r2SCAN+rVV10 gives Sn(100) in contact with scheelite-structured CaWO₄(112) (remark: this method failed a lab check: a work of adhesion's change between two substrates) a work of separation (WoS) of 0.40 J/m2, an adhesion energy Wad (capped at twice the metal's surface energy) of 0.40 J/m2 and a Young's contact angle of 109 deg.
r2SCAN+rVV10 predicts that orthorhombic SrCaSi(001) on hexagonal CaAgAs(10-10) has a work of interfacial separation of 1.45 J/m2, a d_min (film–substrate) of 2.46 Å and an interface dipole of -1.18 eV.
r2SCAN+rVV10 predicts that I4/mmm Sr4P2O(101) on I4/mmm Ca4As2O(001) has a work of interfacial separation of 0.94 J/m2, a d_min (film–substrate) of 2.83 Å and an interface dipole of -0.74 eV.
r2SCAN+rVV10 predicts that tetragonal CaMoO₄(001) on rhombohedral Ga₂O₃(01-12) has a work of interfacial separation of 1.58 J/m2, a d_min (film–substrate) of 2.01 Å and an interface dipole of -0.75 eV.
r2SCAN+rVV10 predicts that hexagonal Er(10-11) on tetragonal AgGaSe₂(101) (remark: this method failed a lab check: work of separation) has a work of interfacial separation of 2.43 J/m2.
r2SCAN+rVV10 gives cubic Fe(110) on orthorhombic LaCrO₃(100) (remark: this method failed a lab check: work of separation) a work of interfacial separation of 2.03 J/m2.
HSE06+SOC predicts that the junction between InAsP (81.25% P) and InGaAs (75% In) on a (110) InP substrate has a conduction-band edge of In₀.₇₅Ga₀.₂₅As above that of InAs₀.₁₈₇₅P₀.₈₁₂₅ of -0.310 eV, a valence-band edge of InAs₀.₁₈₇₅P₀.₈₁₂₅ above that of In₀.₇₅Ga₀.₂₅As of -0.398 eV, a calculated bandgap of InAs₀.₁₈₇₅P₀.₈₁₂₅ of 1.180 eV and a calculated bandgap of In₀.₇₅Ga₀.₂₅As of 0.473 eV.
r2SCAN+rVV10 gives tetragonal WB(001) on hexagonal BaAgSb(10-10) (remark: this method failed a lab check: work of separation) a work of interfacial separation of 0.93 J/m2.